Se0.47Ge0.25S0.14Te0.14 glass by r²SCAN with HSE06's shift (remark: a learned potential made the glass) => optical constant n at 1550 nm 2.537
S0.58Ge0.42 glass by r²SCAN with HSE06's shift (remark: a learned potential made the glass) => optical constant n at 1550 nm 2.508